{"formula": "Sc(SO4)(OH)", "sg": "C2/c", "xc": "r²SCAN", "mean electron effective mass [m_e]": 2.60}
{"formula": "C6H4Cu2N2S2", "sg": "Ama2", "xc": "HSE06", "computed least direct gap [eV]": 2.49, "computed band gap with spin-orbit coupling [eV]": 2.49}
{"formula": "CoMn5O12", "sg": "C2/m", "xc": "r2SCAN+U+rVV10", "energy above hull [meV/atom]": 97, "density [g/cm³]": 4.68}
{"formula": "Cu2ScSi2", "sg": "I4/mmm", "xc": "r²SCAN", "elastic constant (C11) [GPa]": 211, "elastic constant (C12) [GPa]": 74.8, "elastic constant (C13) [GPa]": 92.7, "elastic constant (C33) [GPa]": 249, "elastic constant (C44) [GPa]": 89.8, "elastic constant (C66) [GPa]": 62.6}
{"formula": "BiPt3SbSe2", "sg": "C2/m", "xc": "r²SCAN", "plasma frequency [eV]": 3.42, "rms Fermi velocity [×10⁵ m/s]": 5.99, "resistivity times mean free path [×10⁻¹⁶ Ω m²]": 26.8, "lowest plasma frequency [eV]": 2.46, "highest plasma frequency [eV]": 3.92, "resistivity times mean free path along best axis [×10⁻¹⁶ Ω m²]": 20.6}
{"formula": "Ag2MoCl6", "sg": "P-1", "xc": "r2SCAN+U+rVV10 shifted to the HSE06 gap", "refractive index at long wavelengths": 2.28, "electronic permittivity": 5.19, "refractive index at 589 nm": 2.25, "birefringence at long wavelengths": 0.336, "birefringence at 589 nm": 0.641, "onset of direct absorption at 1 per μm [eV]": 1.29}
{"formula": "Ni2NaRb3Cl9", "sg": "P-3m1", "xc": "r2SCAN+U+rVV10", "net magnetic moment [μB/atom]": 0.20}
{"formula": "In2Au2Ni3", "sg": "R-3m", "xc": "r²SCAN", "computed band gap with spin-orbit coupling [eV]": 0.00}